First-principles data

At the PBEsol level, the (010) surface of Ba2CuZn [Amm2] (film 14.0 angstroms in thickness) shows a workfunction of 2.65 eV.
At the rev-vdW-DF2 level, a Br_Se center (site 2 of 3) in ordered PtSe1.2Te0.8 [P-1] (sublattice concentration 1/12) shows a density of electronic states g(E) within roughly 0.4 eV on either side of the Fermi level of 0.398 states/eV per atom.
According to HSE06, the (110) surface of Y5PdAl4 [P4/mmm] (film 10.0 angstroms in thickness) has a workfunction of 3.33 eV.
At the LDA level, tellurium(IV) iodide [P-1] shows a calculated largest energy gap near the Fermi level of 0.983 eV and a calculated ε(lowest unoccupied) − ε(highest occupied) of 0.983 eV.
At the r²SCAN level, the (100) surface of CaBiO2I [I4mm] (film 4.0 angstroms in thickness) shows a CBM depth below vacuum of 2.87 eV.
According to r²SCAN, a Zr_Nb× center in Zr4NbN4 [I4/m] (vs. pure elements, 36 atoms/cell) has a formation energy of -0.60 eV.
At the LDA level, a Cl_Se center (next to 1 Sn and 2 Zr) in ZrSnS2Se2 [C2/m] (sublattice concentration 1/8) shows a calculated ε(lowest unoccupied) − ε(highest occupied) of 0.000 eV.
At the PBEsol level, Ru5Ir6Co [Immm] shows a volume of 13.5 Å3/atom.